[r²SCAN] NbTa2Si6 (C222): average partial charge on tantalum by Bader partitioning = 0.95 e, average partial charge on niobium by Bader partitioning = 0.90 e, average partial charge on silicon by Bader partitioning = -0.47 e
[HSE] ZrBaBr6 (C2/m): theoretical band gap Eg = 3.52 eV
[r²SCAN] Rh7Fe (Fm-3m): ε2^inter(3 eV) = 15, ε2^inter(5 eV) = 4.4
[r²SCAN] NiCr2Te4 (Fd-3m): electric field gradient Vzz at Ni = 0.00 ×10²¹ V/m², electric field gradient Vzz at Cr = 0.09 ×10²¹ V/m², Cr quadrupolar asymmetry parameter ηQ = 0.00, Cr NQCC (absolute value) = 0.314 MHz, highest Cr NQR frequency = 0.157 MHz